First-principles data

CuSnO2 (P4mm), 2D slab, layer count 2; PBE (remark: doubtful); density of states within about 0.2 eV of the Fermi level 0.361 states/eV per atom
WMo2 (P-3m1), (0001)-oriented surface, slab thickness = 10.9 Å; r²SCAN+rVV10; density of states within about 0.2 eV of the Fermi level 0.622 states/eV per atom
PdAu3 (I4/mmm), (100)-oriented surface, slab thickness = 8.1 Å; WC; density of states within about 0.2 eV of the Fermi level 0.337 states/eV per atom
Y2AlSi2 (Immm), (100)-oriented surface, slab thickness = 4.1 Å; PBEsol (remark: doubtful); density of states within about 0.2 eV of the Fermi level 0.487 states/eV per atom